Q: What does rev-vdW-DF2 give for Re on In's site in free-standing monolayer InSe (remark: not checked against measurements)?
A: The formation energy when neutral (from hcp Re and solid In) is 3.88 eV.

Q: What does transition-state theory on HSE06-D3(BJ)//r2SCAN+rVV10 with a ωB97M-V cluster correction give for the etch step (*Ge)2(*GeH)GeF + HF(g) → (*Ge)2GeF2 + *GeH2 (HF breaking the Ge-Ge dimer bond) on Ge(100)-(2×1), with one H on each dimer atom (1.28 nm² cell) (remark: r2SCAN+rVV10 missed its lab check on barriers)?
A: The log10 of the rate constant of crossing the barrier in s⁻¹ (from the adsorbed state, 25 °C) is -13.5, the log10 of the rate constant of crossing the barrier in s⁻¹ (from the adsorbed state, 250 °C) is -2.2 and the log10 of the rate constant of crossing the barrier in s⁻¹ (from the adsorbed state, 600 °C) is 3.8.

Q: What does r²SCAN give for N migration by the interstitial mechanism in MoP (space group P-6m2) (at the highest saddle for diffusion in three dimensions, N next to 1 P and 1 Mo, host P displaced off the lattice sites)?
A: The vibrational energy ħω of N in the fixed host (lower of two modes across the path) is 35 meV and the vibrational energy ħω of N in the fixed host (higher of two modes across the path) is 128 meV.

Task: estimate the rev-vdW-DF2 result for an ordered monolayer of the alcohol C10H5F17O (R-OH → RO* + H*, R = 1H,1H,2H,2H-perfluorodecyl, H* on a surface anion) on bare (010) facet of the β polymorph of Ga₂O₃ (1.46 × 10¹⁴ molecules/cm², 1 per cell) (remark: includes a rearrangement of the surface).
Answer: number of gauche bonds in the tails 0 per cell, mean number of bonds to the surface 1 per molecule and bond length from the molecule's O to the surface's Ga 1.84 Å

Task: estimate the RPBE on rescaled r2SCAN geometries result for an isolated [110] nanowire with a diameter of 0.44 nm, made of Al3 Os2 (space group I4/mmm, No. 139) (periodic Al₃Os₂ cell of 5 atoms, current parallel to the wire, at 300 K) (remark: not checked against measurements; partly reconstructed from the ideal cut).
Answer: ballistic conductance (Fermi level shifted by -0.2 eV) 1.94 G₀, ballistic conductance (Fermi level shifted by -0.1 eV) 1.87 G₀, ballistic conductance (Fermi level shifted by +0.1 eV) 2.32 G₀ and ballistic conductance (Fermi level shifted by +0.2 eV) 2.41 G₀

Q: What does optB88-vdW on rev-vdW-DF2 geometries give for an ordered monolayer of the silanetriol C4H12O3Si (O-H* + R-Si(OH)3 → O-Si(OH)2R* + H2O, R = butyl) on Si(111), with one OH on each top Si atom (3.91 × 10¹⁴ molecules/cm², 2 per cell) (remark: this kind of calculation missed its lab check; such changes were mostly too negative; the silanes aren't cross-linked)?
A: The change in work function on coating (the step in the vacuum level, with no band bending) is 0.36 eV.

Task: estimate the r2SCAN ΔSCF result for the metal atom (of those within 4 Å) whose 1s level changes most at an O vacancy (charge +2) in amorphous In-Ga-Zn oxide (In:Ga:Zn = 1:2:1) (remark: not checked against measurements; a learned potential made the glass; some sites include a lasting rearrangement of the glass).
Answer: scatter (1σ) of the core-level Zn 2p binding-energy shift (over 12 sites where that is Zn) 0.34 eV

Q: What does PBEsol on HSE06 geometries give for S on P's site next to a vacancy of Ga in zinc-blende GaP (space group F-43m) (charge -1, spin 1/2, about Cs symmetry, nucleus: Ga with 4 P at 2.33 to 2.38 Å, 2.33 Å from the atom with the most spin, mean of 2 alike) (remark: the isotropic part lacks core polarization)?
A: The isotropic ⁶⁹Ga hyperfine coupling a is -18.7 MHz and the axial ⁶⁹Ga hyperfine coupling b (A∥ = a + 2b) is 1.46 MHz.